Calculated properties

HSE06 run on vacant O site near the boundary between Al₂O₃ and Al₀.₂₅Ga₀.₇₅N(0001), 1.1 Å into the amorphous Al2O3 from interface 1, the Ga face, (0001), of Al0.25Ga0.75N against Al2O3, total charge +2, reaction: H in the O vacancy + H on a nearby anion → the vacancy + H2 (remark: one path at one site in one model; the reactants have a lower arrangement; not checked against measurements) finished: activation barrier in the forward direction = 0.53 eV, energy difference between final and initial states, E_f − Ei = 0.30 eV
LAK run on WPt2 (space group Immm) (remark: not checked against measurements) finished: Sharvin conductance per unit area through the (111) plane = 1.02 ×10¹⁵ S/m², ballistic conductance per area, mean over all planes = 0.831 ×10¹⁵ S/m²
PBEsol run on alpha-cristobalite SiO₂ (101) surface carrying 4.9 × 10¹⁴ single silanols/cm², band of the antisymmetric C-H stretch of CH2 bonded to two C (mixed with the antisymmetric C-H stretch of CH3 bonded to C; antisymmetric C-H stretch of CH2 bonded to C and Si; one mode per cell) at the reacting site after the step O-H* + Si(nPr)(OMe)3 → O-Si(nPr)(OMe)2* + MeOH, cell area 1.6 nm² (remark: not checked against measurements; the product may have lower forms; rough, from few k-points) finished: integrated IR absorption intensity per cell, summed over both in-plane polarisations = 4.9 km/mol
harmonic transition-state theory on RPBE//rev-vdW-DF2 run on CH₃C(C)NCCHN* dissociation to CH₃C(C)NC* and HCN* on Al–Co-terminated CoAl(110) with an adlayer of 14.3 Al atoms nm⁻², surface cell area 0.91 nm² (remark: an adsorbed state may be short-lived; the barrier may be too high, as the path starts above the reactants' lowest state; the surface itself rearranges; the barrier may be too low, as DFT didn't follow the whole path) finished: log10(k1/s⁻¹), forward step, T = 200 °C = -3.5, log10(k1/s⁻¹), forward step, T = 300 °C = -0.5, log10(k1/s⁻¹), forward step, T = 400 °C = 1.7
PBEsol run on isolated W adatom at the A-type step (square microfacet) of Rh(111) (remark: the adatom is metastable, as it's lower once it enters or rearranges the surface) finished: E_step − E_terrace (adatom at the lower step edge) = -1.377 eV
PBEsol + non-self-consistent spin-orbit coupling on rescaled r2SCAN geometries run on TaN (space group Fm-3m), free-standing 0.47 nm thick (110) film, 3 atomic layers, 300 K, current along [001] (remark: not checked against measurements; functionals differ widely on its moments) finished: Sharvin conductance per width GSh/W at a Fermi-level offset of -0.2 eV = 5.37 G₀/nm, Sharvin conductance per width GSh/W at a Fermi-level offset of -0.1 eV = 5.67 G₀/nm, Sharvin conductance per width GSh/W at a Fermi-level offset of +0.1 eV = 6.09 G₀/nm, Sharvin conductance per width GSh/W at a Fermi-level offset of +0.2 eV = 5.59 G₀/nm
r2SCAN run on regular C-C bond with added H and OH near the interface of SiO2 on the polar faces of 4H-SiC (model 4), 1.1 Å from the SiO₂/4H-SiC(0001) Si-face interface (interface 1), on the 4H-SiC side (remark: one site in one model; this method missed its lab check) finished: C-H bond length, charge state 0 = 1.098 Å, harmonic ν(C-H) at charge state 0 = 2883 cm⁻¹, anharmonic C-H stretch wavenumber, charge state 0 = 2704 cm⁻¹, harmonic ω(C-D) at charge state 0 = 2117 cm⁻¹, anharmonic C-deuterium stretching vibrational frequency in the 0 charge state = 2020 cm⁻¹
harmonic transition-state theory on RPBE//rev-vdW-DF2 run on reaction HN(CH3)2* → N(CH3)2* + H* on Al-terminated γ-TiAl(110) precovered with 17.5 Al per nm², surface cell area 1.37 nm² finished: log10(k1/s⁻¹), forward step, T = 200 °C = 5.5, log10(k1/s⁻¹), forward step, T = 300 °C = 6.9, log10(k1/s⁻¹), forward step, T = 400 °C = 7.8, log₁₀(k_−1/s⁻¹), reverse step, per site with θ = 1 for each reacting adsorbate, T = 300 °C = 4.8, log10 γ at 300 °C, γ = reaction probability per gas-surface collision = -6.6
r2SCAN+rVV10 run on a 2-atom Mg cluster on β-Si3N4(10-10) with 4.5 NH2 and 4.5 NH per nm², lowest heaped or upright form finished: shortest intracluster Mg–Mg distance = 3.31 Å, d_min to surface N = 2.30 Å, sum of the Bader charges of the cluster atoms = 0.31 e, ms of the cluster (Hirshfeld, net) = 0.0 μB, E_adh, frozen free-cluster reference (positive = bound) = 0.87 eV
DD-PBE0 run on O vacancy in amorphous Ga–Sn–O with a cation ratio Ga:Sn of 1:1, mean across sites (remark: a learned potential made the glass; not checked against measurements) finished: lowest single-step vacancy migration energy, charge state +2 = 0.71 eV
PBEsol run on perovskite BaZrO₃:La,Na (1 La_Ba + 1 Na_Ba per 8 f.u.), lowest-energy arrangement found, stress-free relaxation, SG P4̄m2, pseudocubic axes chosen so a ≤ b ≤ c, single domain at 0 K with strain fixed (remark: not checked against measurements) finished: differential permittivity along c averaged over fields from −1 to +1 MV/cm = 69.8, c-axis induced polarization at E = 1 MV/cm = 6.09 μC/cm2, stored energy density at 1 MV/cm along the c axis = 3.15 J/cm³
ωB97M-V/C-PCM//B3LYP-D4 run on Mo–N bond cleavage in MoO₂(OH)-NHMoO₂OH (a cluster model of an oxidized molybdenum nitride surface) by HF₂⁻ in aqueous solution, microsolvated by 3 extra waters, 1 mol/L etchant, metal binds the entering ligand first (remark: this method missed its lab check; the change with temperature is unreliable; another path, with a much lower barrier, may be taken instead; the metal has fewer neighbors than in many solids, so may react far more easily than its film; the metal may hold too few waters; ωB97M-V's barriers on metals are below measured ones; forms with a further bridge, which can be much lower, were left out) finished: log10 of the per-bond transition state theory rate in s⁻¹ at 80 °C in 1 M etchant = 9.0
HSE06 ΔSCF on r2SCAN+rVV10 geometries run on hydroxylated β-Ga₂O₃(010) (5.8 terminal OH/nm², 5.8 bridging OH/nm²), C atom (in C2H6GaO3; bonded to 3 H and Ga) of the adsorbed product of the step O-GaMe2* + O3 → O-GaMe(OOOMe)* (earlier: GaMe3 binds at O-H and loses Me as CH4), surface coverage 0.73 nm⁻² (remark: its lab check passed, but had no case like this; the product may have lower forms) finished: binding energy Eb of the carbon 1s level with respect to the vacuum level of the surface without adsorbates (calibrated to one measured line) = 289.55 eV
r2SCAN run on Ca and Hf co-doped wurtzite GaN (8.33% and 8.33% of cation sites, respectively), (0001) thin film, +2% epitaxial strain, one Ga₄₀Ca₄Hf₄N₄₈ SQS supercell, lowest unconstrained path found for ferroelectric switching of 48 f.u. (remark: not checked against measurements) finished: barrier height for polarization switching = 79.2 meV per formula unit
optB88-vdW//rev-vdW-DF2 run on Al(CH₃)₃ adsorbed at Al/Ni-terminated NiAl(110) with 2.4 nm⁻² of pre-adsorbed dmap, 1.64 nm² cell, dmap: 1-dimethylamino-2-propoxide (remark: the same calculation in rev-vdW-DF2 missed its lab check on clean surfaces; the layer has a lower arrangement that the search missed; the clean surface's cell may differ in width; it binds differently on the clean surface) finished: change in adsorbate binding energy from the clean surface (positive = weakened, negative = strengthened) = 0.38 eV
DLPNO-CCSD(T)/CBS//B3LYP-D4 plus ωB97M-V/SMD solvation run on oxidation of the silicon model compound Si(SiH₃)F₂–H at the Si–H bond with HO₂⁻ in water, 3 extra explicit H2O, [etchant] = 1 M, multistep oxidation pathway (remark: this method missed its lab check; the change with temperature is unreliable) finished: log10 of the per-bond transition state theory rate in s⁻¹ at 80 °C in 1 M etchant = 3.9
LC-ωPBE-D3(BJ)/SMD//B3LYP-D4 run on the aqueous cleavage of the Si-Br bond of Si(SiH3)3-Br (a cluster model of silicon after a halogen's etch) by HF, 3 further explicit waters, etchant at 1 mol/L, associative path (remark: this method missed its lab check) finished: ΔG‡(TS1) relative to separated reactants (Si–F formation + 2 H transfers, 25 °C) = 32.1 kJ/mol
PBEsol on HSE06 geometries run on diamond-cubic germanium, N at a substitutional site adjacent to Si at a substitutional site, at the measured lattice, charge 0, spin 1/2, about Cs symmetry, nucleus: Si with 1 N at 1.80 Å and 3 Ge at 2.42 to 2.50 Å, part of the defect, 3.8 Å from the atom with the most spin (remark: the isotropic part lacks core polarization) finished: A_iso(²⁹Si) = -6.01 MHz, anisotropic part b of the silicon-29 hyperfine interaction (where A∥ = a + 2b) = -1.03 MHz
r2SCAN run on amorphous In-Ga-O with In:Ga = 2:1, Ga atom (bonded to 6 O; 3.61 Å from the defect) at interstitial H (charge +1; as a hydroxyl; nearest metals In at 2.4 Å, In at 2.4 Å, In at 3.0 Å, Ga at 3.1 Å and Ga at 3.1 Å) (remark: such values missed their lab check; a learned potential made the glass) finished: ⁷¹Ga quadrupolar coupling constant C_Q = 9.1 MHz, η (EFG) = 0.83
HSE06 run on zincblende SiGe (space group F4̄3m), Fe incorporated on the Si sublattice, an ordered alloy, charge -1, spin 5/2, about Td symmetry, nucleus: Ge with 4 Si at 2.39 to 2.40 Å, 6.06 Å from the atom with the most spin, mean of 12 alike (remark: the ground state is unsure) finished: net spin within the atom's Voronoi cell = 0.016 electrons, s contribution to the site's PAW-sphere spin magnetisation = 0.002 electrons, spin-up minus spin-down p occupation in the atom's PAW sphere = 0.008 electrons, d contribution to the site's PAW-sphere spin magnetisation = 0.001 electrons
RPBE on r2SCAN geometries run on cubic gallium monophosphide (GaP) (space group F4̄3m), P primary knock-on atom (PKA), 14.3 eV PKA bonded to 4 Ga, 144-atom supercell, 0 K, recoil along [0.75 0.4 1], 54° from the direction to a bonded neighbor, impact parameter 1.3 Å relative to the P atom 3.6 Å ahead, single trajectory (remark: not checked against measurements) finished: E_stored (relaxed defect configuration) = 3.35 eV
r2SCAN+rVV10 on rev-vdW-DF2 geometries run on clean RuAl(110) surface, ordered monolayer of the carboxylic acid C7H6O2 (R-COOH → RCOO* + ½ H2, R = phenyl), 2-molecule cell, 3.19 molecules/nm² (remark: not checked against measurements; r2SCAN+rVV10's magnetism here may be an artefact; a carboxylate has bent over, and binds through its carbon too; a ring has leant over, and binds through its carbons) finished: monolayer formation energy per molecule from the uncoated substrate and the vapor (negative values favorable) = -1.95 eV
PBE0-D3(BJ)/SMD//B3LYP-D4 with no outer waters run on conversion of [Hf(OH)₂(H₂O)₆]²⁺ to [Hf(C₃H₄O₃)(H₂O)₆]²⁺ in water with uptake of one C₃H₆O₃ and loss of 2 H₂O, ligand, in any protonation state: L-lactate (remark: not checked against measurements, and ωB97M-V/SMD's mean absolute error on binding constants is 9.3 log units) finished: log Keq at 25 °C = 6.7
HSE06 on r2SCAN geometries run on Ge-doped ZnO (P63mc, 2.08% of Zn sites substituted, 8.8×10²⁰ cm⁻³), periodic dopant array, charge state q = 0, cell fixed to the undoped r2SCAN lattice, local symmetry 3m, no SOC (remark: not checked against measurements) finished: dopant-induced VB edge shift (host-core reference) = -0.034 eV, spectral weight PKm(k) of the valence band edge state = 90 %, atom-projected weight of Ge at the valence band edge EV = 0.0 %, doping-induced conduction band edge shift (aligned at the host cores) = -0.310 eV, spectral weight PKm(k) of the conduction band edge state = 96 %, Ge-projected weight of the conduction-band edge = 2.9 %